Simulation summary

- thermally activated (plasma-free) ALD of NiSi₂ on NiSi₂(111) with Si termination, exposures in the order Ni(CO)₄, SiCl₄, H₂, doses: 10 Pa for 2 s then 100 Pa for 10 s then 100 Pa for 10 s, with 5 s purges: a mean-field microkinetic model on rev-vdW-DF2 (worse than guessing on published processes) (remark: this model missed its lab check; growth from the precursor alone may be false; the model has no sink for the precursor's carbon, so any that stays limits growth; saturation is unsure, as dense layers rebuild the surface; no growth of NiSi2; that may be false, as this functional puts deposition too far uphill; not yet steady) net Ni loading per cycle at T = 200 °C 0.020 atoms/nm², net Si loading per cycle at T = 200 °C 0.00 atoms/nm²
- thermal ALD of NiSi on Ni/Si-terminated NiSi(111) from NiCp2, then Si2Cl6, then H2, doses: 10 Pa for 2 s then 100 Pa for 10 s then 100 Pa for 10 s, with 5 s purges: a mean-field microkinetic model on optB88-vdW//rev-vdW-DF2 (worse than guessing on published processes) (remark: this model missed its lab check; the model has no sink for the precursor's carbon, so any that stays limits growth; no growth of NiSi, with solid SiC favoured; that may be false, as this functional puts deposition too far uphill) net Ni loading per cycle at T = 200 °C 0.00 atoms/nm², net Si loading per cycle at T = 200 °C 0.00 atoms/nm², net Ni loading per cycle at T = 400 °C 0.018 atoms/nm², net Si loading per cycle at T = 400 °C 0.018 atoms/nm²
- thermal ALD of Ni2Si on Ni-terminated δ-Ni2Si(100) (axes b < a < c) from Ni(CH2CHCH2)Cp, then SiH3N(CH3)2, doses: 10 Pa for 2 s then 100 Pa for 10 s, with 5 s purges: a mean-field microkinetic model on RPBE//rev-vdW-DF2 (worse than guessing on published processes) (remark: this model missed its lab check; growth from the precursor alone may be false; the precursor already loosens a ligand as it lands; the model has no sink for the precursor's carbon, so any that stays limits growth; saturation is unsure, as dense layers rebuild the surface; no growth of Ni2Si, with solid C favoured; that may be false, as this functional puts deposition too far uphill; not yet steady) net Ni loading per cycle at T = 100 °C 0.10 atoms/nm², net Si loading per cycle at T = 100 °C 0.21 atoms/nm²